Simulation summary

With DFT-PBEsol, we obtain for a PdCu3(100) slab (I4/mmm) (3.7 Å thick) (remark: doubtful: the k-mesh, or the interpolation on it, may be too coarse) a D(E) averaged from about 0.2 eV below to about 0.2 eV above EF of 0.485 states/eV per atom.
With DFT-PBEsol, we obtain for SrTl2SnCl6 (R3) a computed largest energy gap near the Fermi level of 3.285 eV and a computed HOMO-LUMO energy gap ΔEHL of 3.285 eV.
Calculations on Pd5BiAs (P4/mmm) with DFT-r2SCAN yield a D(E) averaged from about 0.4 eV below to about 0.4 eV above EF of 0.505 states/eV per atom.
With DFT-PBEsol, we obtain for Ag substituting for Ni in Y5NiPb3 (P63/mcm) (1 in 4) a D(E) averaged from about 0.4 eV below to about 0.4 eV above EF of 0.754 states/eV per atom.
Calculations on the neutral V_Ti defect in Ti2FeRh5B2 (P4/mbm) (40-atom host supercell) with DFT-r2SCAN (remark: doubtful: the cells may be in different spin or electronic states, so their differences needn't come from the stated change) yield a D(E) averaged from about 0.4 eV below to about 0.4 eV above EF of 0.550 states/eV per atom, a spin polarisation near the Fermi level of -5.45 % and a total spin moment per cell of 20.72 Bohr magnetons.
With DFT-PBEsol, we obtain for Li2PbGeS3Se (Cm) a cell volume per atom of 21.0 Å^3/atom.
With MS-PBEl, we obtain for the (0001) face of magnesium bismuthide (Mg3Bi2) (R-3c) (17.2 Å thick) an EA of 4.67 eV.
Calculations on the neutral Cu_i defect in Cs3CoCl5 (I4/mcm) (36-atom host supercell) with DFT-HSE06 yield a computed HOMO-LUMO energy gap ΔEHL of 1.062 eV, a total spin moment per cell of 11 Bohr magnetons and a maximum local spin moment of 2.644 Bohr magnetons.
With rVV10, we obtain for the Nb_Sb defect (6-fold site) in YSb4Te7 (P-3m1) (sublattice concentration 1/12) a D(E) averaged from about 0.4 eV below to about 0.4 eV above EF of 0.584 states/eV per atom.
With DFT-HSE06, we obtain for the Al_Hg defect in HgZn2S2Te (Imm2) (sublattice concentration 1/5) a computed largest energy gap near the Fermi level of 1.084 eV and a computed HOMO-LUMO energy gap ΔEHL of 0.000 eV.
With PET-OMAD-S (machine-learned potential), we obtain for YPt2GaSi (P4/nmm) a cell volume per atom of 17.3 Å^3/atom.
With DFT-r2SCAN, we obtain for a BaMnRuP2(100) slab (I-4m2) (3.9 Å thick) (remark: doubtful: it includes the strain energy of another functional's geometry) a specific surface energy of 1.18 J/m².
Calculations on RbLiGeF6 (P312) with DFT (LDA) yield a polycrystalline shear modulus in the Voigt-Reuss-Hill approximation of 16.51 GPa, a Young's modulus E in the Hill approximation of 43.30 GPa, a C11 of 60.94 GPa, a C12 of 28.13 GPa and a C13 of 26.74 GPa.
Calculations on a 2D form of molybdenum ditelluride (MoTe2) (P-6m2) (number of layers: 2) with DFT (LDA) yield a CBM effective mass of 0.58 m0.
Calculations on SrPdAuAs2 (P4/nmm) with DFT-PBEsol (remark: without LO-TO splitting) yield a highest optical phonon frequency at Γ of 223 cm-1.
With DFT-PBEsol, we obtain for a neutral Sc interstitial in ScZr4Se8 (R-3m) (26-atom cell, from the pure elements) a formation enthalpy of -1.98 eV.
With r2SCAN+D3(BJ)+SOC, we obtain for a Cu2HgSiSSe3(010) slab (Cm) (12.0 Å thick) (remark: doubtful: it includes the strain energy of another functional's geometry) a specific surface energy of 0.63 J/m².
Calculations on the Sb_Se defect (next to 3 Ta) in TaMoS3Se (P3m1) (sublattice concentration 1/6) with HSE06+D3(BJ) (remark: doubtful: it includes the strain energy of another functional's geometry) yield a substitution energy E_sub of 1.93 eV.
Calculations on MgCd2ZnTe4 (Cm) with DFT (LDA) yield a computed electronic band gap of 0.90 eV.
Calculations on BaAg4As2 (P42/mnm) with vdW-DF2 yield a D(E) averaged from about 0.4 eV below to about 0.4 eV above EF of 0.237 states/eV per atom.
With PET-OMat-S (machine-learned potential), we obtain for Sr2Mg2Zn3CuSi4 (Cm) a formation energy from the elements of -0.25 eV/atom.
With vdW-DF2, we obtain for the neutral V_Pd defect in palladinite (palladium(II) oxide) (supercell size: 32 atoms, chemical potential limit: O-rich) (remark: doubtful: it includes the strain energy of another functional's geometry) a formation enthalpy of -0.87 eV.
With DFT-r2SCAN, we obtain for the Sn_Pb defect in Pb2TiNbO6 (P4/mmm) (sublattice concentration 1/8) a substitution energy E_sub of 0.60 eV.
Calculations on an In3Al2P4Sb(11-20) slab (R3m) (8.3 Å thick) with mBEEF yield an IP of 5.54 eV.
Calculations on Ag substituting for Ge (next to 6 Pd and 3 Ti) in TiPdGe (P-62m) (1 in 9) with mBEEF (remark: doubtful: it includes the strain energy of another functional's geometry) yield a substitution energy E_sub of 2.27 eV.
Calculations on the Sb_As defect (8-fold site) in Ta2As3P (C2/m) (sublattice concentration 1/18) with DFT-PBEsol yield a substitution energy E_sub of 0.87 eV.
With DFT-PBEsol, we obtain for the (11-20) surface of NaMgCuF6 (P312) (5.1 Å film) a maximum local spin moment of 0.000 Bohr magnetons.
With vdW-DF-cx, we obtain for a (010) film of MnIr5 (about 11 Å thick, with Rh for the outermost Ir) a net magnetization of 0.34 μB per atom.
With SCAN+rVV10, we obtain for a ZrInSeS(11-20) slab (R3m) (3.6 Å thick) a D(E) averaged from about 0.2 eV below to about 0.2 eV above EF of 0.477 states/eV per atom.
With PET-OMat-S (machine-learned potential), we obtain for the neutral V_Ge defect in Ta2Mn3Ge (R-3m) (24 atoms per supercell, pure elements as reference) a formation enthalpy of 3.03 eV.
With DFT-r2SCAN, we obtain for RuPd2Pt6 (Immm) (remark: doubtful) a D(E) averaged from about 0.4 eV below to about 0.4 eV above EF of 1.533 states/eV per atom, a maximum local spin moment of 0.000 Bohr magnetons and a ΔE_mix vs. I4/mmm RuPt8 and I4/mmm RuPd8 of -1.032 meV per atom.
With DFT-PBEsol, we obtain for the (010) surface of V5MnRu6 (Cmmm) (12.6 Å film) (remark: not the ground state) a D(E) averaged from about 0.2 eV below to about 0.2 eV above EF of 1.012 states/eV per atom, a spin polarisation near the Fermi level of 6.60 % and a maximum local spin moment of 3.148 Bohr magnetons.